Computed values

[DFT-r2SCAN] Mg3Nb2O8 (space group C2/m, no. 12): formation energy per atom = -2.95 eV per atom
[DFT-r2SCAN] Sc2V3Si4 (space group P2_1/c, no. 14): V/N = 14.8 Å3/atom
[DFT-r2SCAN] Sr4Zr3TiO12 (space group P4/mmm): V/N = 13.7 Å3/atom
[DFT-r2SCAN] RuSbO4 (space group I4_1md, no. 109): net magnetization = 0.00 μ_B/atom
[DFT-r2SCAN] MnPd4 (space group I4/m, no. 87): formation energy per atom = -0.29 eV per atom
[r2SCAN+rVV10] Ti4GaC2 (space group Cmcm): bulk modulus K = 182 GPa
[DFT-r2SCAN] wolframite-type gallium orthotantalate: shear modulus μ = 95 GPa, modulus of elasticity = 250 GPa
[DFT-r2SCAN] Fe5Sn7 (space group I4mm): formation energy per atom = 0.16 eV per atom
[DFT-HSE06] TlHClF (space group Ima2, no. 46): calculated energy gap = 3.78 eV
[r2SCANh] ordered MgSiAs1.5P0.5 (space group C2, no. 5): V/N = 22.6 Å3/atom
[r2SCAN+rVV10] Ta2VSe6 (space group P-31m, no. 162): maximum atomic magnetic moment μ_max = 1.92 Bohr magnetons, spontaneous magnetization = 0.00 T, magnitude of the spin polarisation of the Fermi-level density of states = 0.00 %, FM stabilisation energy against the most favourable competing order = -52 meV per magnetic atom
[DFT-r2SCAN] ZrTi2Bi (space group P4_2/mmc, no. 131): crystal density = 8.07 g/cm^3, energy relative to the most stable decomposition products = 143 meV/atom, E_coh = 4.51 eV per atom, D(EF) = 1.06 per eV per atom
[DFT-r2SCAN] YPd (space group Cmcm): net magnetization = 0.00 μ_B/atom
[Boltzmann equation in PET-OMat, on a structure that the potential relaxed and DFT didn't] CoGa2S4 (space group I-4), temperature: 300, grain: 50 (remark: without scattering by spins): MLIP-BTE ⟨κ_lat⟩ at 300 K = 12.34 W m-1 K-1, BTE-calculated κ_latt in the direction of easiest heat flow at 300 K (ML interatomic potential) = 14.58 W m-1 K-1, phonon thermal conductivity κph in the direction where it is lowest, from the Boltzmann equation with an ML potential at 300 K = 11.22 W m-1 K-1, ratio of maximum to minimum directional lattice thermal conductivity at 300 K from the Boltzmann transport equation with a machine learning interatomic potential = 1.30, orientation-averaged phonon thermal conductivity at 300 K excluding phonon-isotope scattering (BTE with MLIP force constants) = 12.51 W m-1 K-1, κL along a at 300 K (MLIP, BTE) = 11.22 W m-1 K-1
[r2SCAN, for the best-conducting or the mean polarisation] Y2AsS (space group R-3m, no. 166), wavelength: 633, thickness: 10: lowest plasmon energy (best-conducting or mean polarization) = 1.75 eV
[G0W0@r2SCAN, before the exciton] TlNbTeO6 (space group Ima2, no. 46): calculated QP gap Eg (G₀W₀, no e–h interaction) = 4.59 eV